{"formula": "CuSnAs2", "sg": "I-42d", "xc": "MACE-MPA-0 (machine-learned potential)", "wavenumber of the lowest-lying optical phonon at the Brillouin zone centre (negative if imaginary) [cm⁻¹]": 65.56}
{"formula": "Ga2TeSe", "sg": "P63mc, hexagonal", "xc": "PET-OMat-S+D3(BJ) (machine-learned potential)", "wavenumber of the lowest-lying optical phonon at the Brillouin zone centre (negative if imaginary) [cm⁻¹]": 17.35}
{"formula": "MnFeGe4", "sg": "I422, tetragonal", "xc": "DFT (PBEsol)", "wavenumber of the lowest-lying optical phonon at the Brillouin zone centre (negative if imaginary) [cm⁻¹]": 142.6}
{"formula": "Sc2BiSbSe4Te2", "sg": "Cm", "xc": "PET-OMat-S+D3(BJ) (machine-learned potential)", "wavenumber of the lowest-lying optical phonon at the Brillouin zone centre (negative if imaginary) [cm⁻¹]": 45.99}
{"formula": "Pb4SSeTe2", "sg": "C2/m, monoclinic", "xc": "PET-OMAD-S (machine-learned potential)", "wavenumber of the lowest-lying optical phonon at the Brillouin zone centre (negative if imaginary) [cm⁻¹]": 41.14}
{"formula": "SrAgCoAs2", "sg": "P4/nmm, tetragonal", "xc": "DFT (PBE)", "wavenumber of the lowest-lying optical phonon at the Brillouin zone centre (negative if imaginary) [cm⁻¹]": 63.94}
{"formula": "ZrTiSiGe", "sg": "P21/m, monoclinic", "xc": "PET-MAD-S 1.6 (machine-learned potential)", "wavenumber of the lowest-lying optical phonon at the Brillouin zone centre (negative if imaginary) [cm⁻¹]": 116.9}
{"formula": "TiPtSiGe", "sg": "Pmn21, orthorhombic", "xc": "PET-OMAD-S (machine-learned potential)", "wavenumber of the lowest-lying optical phonon at the Brillouin zone centre (negative if imaginary) [cm⁻¹]": 76.38}
{"formula": "FeCo2Ni3", "sg": "C2/m, monoclinic", "xc": "PET-OMat-S (machine-learned potential)", "wavenumber of the lowest-lying optical phonon at the Brillouin zone centre (negative if imaginary) [cm⁻¹]": 130.9}
{"formula": "Mn2NiZn", "sg": "P4/mmm", "xc": "SevenNet-0 (machine-learned potential)", "wavenumber of the lowest-lying optical phonon at the Brillouin zone centre (negative if imaginary) [cm⁻¹]": 121.6}
{"formula": "Ag2NiSn", "sg": "P4/nmm", "xc": "PET-OMat-S (machine-learned potential)", "wavenumber of the lowest-lying optical phonon at the Brillouin zone centre (negative if imaginary) [cm⁻¹]": 51.69}
{"formula": "CoPd2Ni", "sg": "Pmm2", "xc": "EAM (force field)", "wavenumber of the lowest-lying optical phonon at the Brillouin zone centre (negative if imaginary) [cm⁻¹]": 107.0}
{"formula": "Co9Cu", "sg": "Amm2, orthorhombic", "xc": "MACE-MPA-0 (machine-learned potential)", "wavenumber of the lowest-lying optical phonon at the Brillouin zone centre (negative if imaginary) [cm⁻¹]": 133.6}
{"formula": "CuInSSe", "sg": "Cc, monoclinic", "xc": "DFT (PBE)", "wavenumber of the lowest-lying optical phonon at the Brillouin zone centre (negative if imaginary) [cm⁻¹]": 61.11}
{"formula": "beta-indium monoselenide", "case": "2D slab, 1L", "xc": "PET-OMat-S+D3(BJ) (machine-learned potential)", "wavenumber of the lowest-lying optical phonon at the Brillouin zone centre (negative if imaginary) [cm⁻¹]": 26.59}
{"formula": "TiSiC2", "sg": "P3m1, trigonal", "xc": "DFT (PBEsol)", "wavenumber of the lowest-lying optical phonon at the Brillouin zone centre (negative if imaginary) [cm⁻¹]": 201.2}
{"formula": "PdNiGe2", "sg": "Pmn21, orthorhombic", "xc": "MACE-MPA-0 (machine-learned potential)", "wavenumber of the lowest-lying optical phonon at the Brillouin zone centre (negative if imaginary) [cm⁻¹]": 78.10}
{"formula": "HfTiN", "sg": "Cmmm, orthorhombic", "xc": "DFT (PBEsol)", "wavenumber of the lowest-lying optical phonon at the Brillouin zone centre (negative if imaginary) [cm⁻¹]": 56.70}
{"formula": "HgSnNP", "sg": "P3m1, trigonal", "xc": "DFT (PBE)", "wavenumber of the lowest-lying optical phonon at the Brillouin zone centre (negative if imaginary) [cm⁻¹]": 41.50}
{"formula": "Mo3InTe3", "sg": "P63/m, hexagonal", "xc": "DFT (PBEsol)", "wavenumber of the lowest-lying optical phonon at the Brillouin zone centre (negative if imaginary) [cm⁻¹]": -349.1}
{"formula": "HfTiS2Se2", "sg": "P2/m, monoclinic", "xc": "rVV10", "wavenumber of the lowest-lying optical phonon at the Brillouin zone centre (negative if imaginary) [cm⁻¹]": -124.0}
{"formula": "PdSeS", "sg": "Pca21, orthorhombic", "xc": "PET-MAD-S 1.6 (machine-learned potential)", "remark": "doubtful: it relaxed to a cell whose proportions differ from the given one's by over 8%", "wavenumber of the lowest-lying optical phonon at the Brillouin zone centre (negative if imaginary) [cm⁻¹]": 23.06}
{"formula": "Hf3ZrN4", "sg": "R-3m, rhombohedral", "xc": "PET-OMat-S (machine-learned potential)", "wavenumber of the lowest-lying optical phonon at the Brillouin zone centre (negative if imaginary) [cm⁻¹]": 87.04}
{"formula": "Co2PdNi", "sg": "Pmmm", "xc": "EAM (force field)", "wavenumber of the lowest-lying optical phonon at the Brillouin zone centre (negative if imaginary) [cm⁻¹]": 114.9}
{"formula": "NbWMo2", "sg": "Cmm2, orthorhombic", "xc": "DFT (PBE)", "wavenumber of the lowest-lying optical phonon at the Brillouin zone centre (negative if imaginary) [cm⁻¹]": 100.3}
{"formula": "Ag2Ti2SiGe", "sg": "Pmn21, orthorhombic", "xc": "PET-OMat-S (machine-learned potential)", "wavenumber of the lowest-lying optical phonon at the Brillouin zone centre (negative if imaginary) [cm⁻¹]": 71.14}
{"formula": "Mo3Se5Te", "sg": "Cm", "xc": "PET-OMAD-S+D3(BJ) (machine-learned potential)", "wavenumber of the lowest-lying optical phonon at the Brillouin zone centre (negative if imaginary) [cm⁻¹]": 85.92}
{"formula": "IrCoGe2", "sg": "P21", "xc": "PET-OMat-S (machine-learned potential)", "wavenumber of the lowest-lying optical phonon at the Brillouin zone centre (negative if imaginary) [cm⁻¹]": 79.78}
{"formula": "zinc silicon nitride", "sg": "R3m, rhombohedral", "xc": "MACE-MPA-0 (machine-learned potential)", "wavenumber of the lowest-lying optical phonon at the Brillouin zone centre (negative if imaginary) [cm⁻¹]": 153.6}
{"formula": "Ni3Zn2Al", "sg": "P4/mmm", "xc": "DFT (PBE)", "wavenumber of the lowest-lying optical phonon at the Brillouin zone centre (negative if imaginary) [cm⁻¹]": 119.3}
{"formula": "AlBNAs", "sg": "Cm, monoclinic", "xc": "PET-MAD-S 1.6 (machine-learned potential)", "wavenumber of the lowest-lying optical phonon at the Brillouin zone centre (negative if imaginary) [cm⁻¹]": 161.6}
{"formula": "InBNSb", "sg": "P3m1", "xc": "rev-vdW-DF2", "wavenumber of the lowest-lying optical phonon at the Brillouin zone centre (negative if imaginary) [cm⁻¹]": 64.44}